First-principles data

At the DFT-r2SCAN level, SnIn2N [P63/mmc, hexagonal] shows a calculated energy gap of 0.00 eV. According to DFT-PBEsol, Al2CuCoIr2 [P4mm, tetragonal] has a calculated energy gap of 0.00 eV. According to LAK, Al4Cu2Rh [Cmmm, orthorhombic] (+2% biaxial strain parallel to (001)) has a calculated energy gap of 0.00 eV. According to DFT-PBEsol, TaBiSr2O6 [Fm-3m, cubic] has a calculated energy gap of 2.06 eV. At the DFT-PBEsol level, V2Sc2AsP3O16 [Cm, monoclinic] (spin-unpolarized) shows a calculated energy gap of 0.00 eV. According to r2SCANh, Mg7SnS6Se2 [P3m1, trigonal] has a calculated energy gap of 1.78 eV. According to MVS, Sn3S [Pmm2, orthorhombic] (ε_biax = +3% in the (001) plane, all other strains zero) has a calculated energy gap of 0.00 eV. According to DFT (LDA), Ti2GeN [P63/mmc] has a calculated energy gap of 0.00 eV. At the HSE12 level, AlIn2NAs2 [P-3m1, trigonal] shows a calculated energy gap of 0.00 eV. At the r2SCAN+rVV10 level, HfNbS4 [P-3m1] (+0.8% uniaxial strain along [1-100]) shows a calculated energy gap of 0.00 eV. According to r2SCAN+rVV10, WTiMo2S8 [Imm2] has a calculated energy gap of 0.00 eV. According to mBEEF, LaIr2Zn2 [I4/mmm] has a calculated energy gap of 0.00 eV. At the DFT-PBEsol level, Sc2GeSe [Pmmm, orthorhombic] shows a calculated energy gap of 0.00 eV. At the DFT-r2SCAN level, ordered LuSc3Sb0.5As3.5 [Imm2, orthorhombic] (-2% uniaxial strain parallel to [010]) shows a calculated energy gap of 0.00 eV. According to DFT (LDA), Pb2SnS3 [Immm] (started as Imm2) has a calculated energy gap of 0.00 eV. According to DFT-HSE06, CdLi2Co6Si3 [Cmmm, orthorhombic] (lattice fixed to that of Co6Zn2CdSi3) has a calculated energy gap of 0.00 eV. According to r2SCAN-L, In2Au5Cu [Pmm2, orthorhombic] has a calculated energy gap of 0.00 eV. According to HSE06+D3(BJ), anatase (TiO2) has a calculated energy gap of 3.61 eV. Measurements on TiO2 (I41/amd) find a band gap of 3.3 eV (anatase, 298 K, stated as direct). According to DFT (LDA), GaB3N4 [Imm2, orthorhombic] has a calculated energy gap of 1.50 eV. According to GW (G0W0@r2SCAN), ilmenite SnCdO3 [R-3, rhombohedral] has a calculated energy gap of 2.70 eV. As measured, it has a band gap of 3.07 eV (ilmenite). According to DFT (LDA), Co2ReSi [Fm-3m, cubic] has a calculated energy gap of 0.00 eV. According to HSE06+D3, ZrSe2O6 [P-3m1, trigonal] (-3% biaxial strain parallel to (0001)) (remark: doubtful: it relaxed to a cell whose proportions differ from the given one's by over 8%) has a calculated energy gap of 5.62 eV. According to DFT-HSE06, PdSe [P63mc, hexagonal] has a calculated energy gap of 0.00 eV. Measurements on PdSe (P42/m) find a band gap of 0.2 eV (thermal gap). According to DFT-HSE06, NbNiSi3 [Cmmm] (+1.6% uniaxial strain along [001], other dimensions held) has a calculated energy gap of 0.00 eV.